Calculated properties

Q: What does rev-vdW-DF2 give for the band of the N-H stretch of weakly hydrogen-bonded NH2 bonded to Hf and Si (the higher in wavenumber of 2 such; one mode per cell) at the reacting site after the step N-H* + Hf(NEtMe)4 → N-Hf(NEtMe)3* + HNEtMe on α-cristobalite SiO2(101) slab bearing 4.9 NH2 per square nanometer of surface (cell area 1.6 nm²) (remark: one of several forms of this termination; the product may have lower forms)?
A: The mean length of the bonds involved in the stretch is 1.030 Å.

Q: What does PBEsol ΔSCF on r2SCAN+rVV10 geometries give for a surface Hf atom (bonded to 6 O, and to N of the adsorbate; 1.3 Å below the adsorbate-free surface's top heavy atom; one of 3 alike) beside the adsorbed product of the step ZrCp(NMe2)3 → Zr(C5H5)(NMe2)2* + NMe2* on HfO2(-111) (monoclinic, clean surface) (surface coverage 0.76 nm⁻²) (remark: its lab check passed, but had no case like this; its calibration, in a metal, may not carry over; the product may have lower forms; less sure for a transition metal in a compound)?
A: The Hf 4f7/2 binding energy (referenced to the vacuum level of the adsorbate-free surface, calibrated to one measured line) is 21.20 eV.